With DD-PBE0 on HSE06 geometries, we obtain for S on N's site next to a vacancy of Al in wurtzite AlN (P63mc) (charge 0, spin 1, about Cs symmetry, nucleus: Al with 4 N at 1.88 to 1.89 Å, 1.88 Å from the atom with the most spin, mean of 2 alike) (remark: the isotropic part lacks core polarization) a ²⁷Al isotropic hyperfine coupling constant of -14.6 MHz and a ²⁷Al dipolar hyperfine coupling b (A_∥ = a_iso + 2b) of 0.52 MHz.

With PBEsol on HSE06 geometries, we obtain for Ga on Al's site next to La on Al's site in α-Al2O3 (R-3c) (charge +1, spin 1/2, about C1 symmetry, nucleus: Al with 6 O at 1.85 to 1.98 Å, 1.87 Å from the atom with the most spin) (remark: the isotropic part lacks core polarization) a ²⁷Al isotropic hyperfine coupling constant of -9.87 MHz and a ²⁷Al dipolar hyperfine coupling b (A_∥ = a_iso + 2b) of 0.59 MHz.